Simulation summary

## the reaction Ru(cyclo[C(CHCH3)CHCHCHCH])(dmpd)* → Ru(dmpd)* + cyclo[C(CHCH3)CHCHCHCH]* on Ru(10-11), dmpd: 2,4-dimethylpentadienyl
harmonic transition-state theory on rev-vdW-DF2 results
remark: this method missed its lab check on barriers; close to its periodic image, so may depend on the cell's size; the barrier may be too low, as DFT didn't follow the whole path; the saddle is mainly another motion than the bond's breaking
log10 k_fwd (s⁻¹) at 200 °C: 9.7
log10 k_fwd (s⁻¹) at 300 °C: 10.2
log10 k_fwd (s⁻¹) at 400 °C: 10.6